First-principles data

When H4LuY (space group #123) (1 + 1 superlattice) is calculated with rMS-RPBEl, the formation energy from the elements is -0.64 eV atom⁻¹. When K2AsBr5 (space group C2) is calculated with HSEsol, the computed energy gap is 2.83 eV. We ran r2SCAN on Al4As3GaN2 (space group #119) and found that its lowest optical-branch frequency at the BZ center (negative for an imaginary mode) is 72.26 cm⁻¹. We ran LDA on Ca2H6Ru (space group #225) (on the lattice of Sr2RuH6) and found that its effective mass of electrons is 0.69 m_0. We ran rSCAN on Co3Se4V (space group #215) and found that its near-Fermi-level density of states (DOS, window half-width ≈ 0.2 eV) is 0.633 states/eV per atom. We ran HSE12 on Y4Al2O (space group I4/mmm) (remark: doubtful: the average over energy may be far from the value at the Fermi level itself, and can even change the other way) and found that its near-Fermi-level density of states (DOS, window half-width ≈ 0.2 eV) is 0.182 states/eV per atom. When CuInSiS4 (space group I-4) (+0.5% biaxial strain in the (001) plane) is calculated with r2SCAN, the computed energy gap is 1.80 eV. When Al3Co2Ni (space group #12) (-1.5% biaxial strain in the (001) plane) is calculated with PET-OMat-S (machine-learned potential) (remark: without LO-TO splitting), the highest phonon wavenumber at q = 0 (without LO–TO splitting) is 410 cm⁻¹. When GaMgRh (space group #189) is calculated with PET-MAD-S 1.6 (machine-learned potential), the VRH shear modulus G is 30.15 GPa, the aggregate Young's modulus Y (VRH) is 82.81 GPa, the c11 is 144.4 GPa, the c12 is 87.87 GPa, the c13 is 99.71 GPa and the c33 is 118.5 GPa. We ran PBEsol on V6RuCo (space group Pm-3) (remark: without LO-TO splitting) and found that its highest phonon wavenumber at q = 0 (without LO–TO splitting) is 359 cm⁻¹. We ran r2SCAN+SOC on AsLa6P3Se2 (space group #5) (+2.4% biaxial strain in the (100) plane) and found that its mean atomic volume is 29.1 A^3/atom. When Ag4Rh (space group #87) is calculated with HISS, the computed energy gap is 0.00 eV.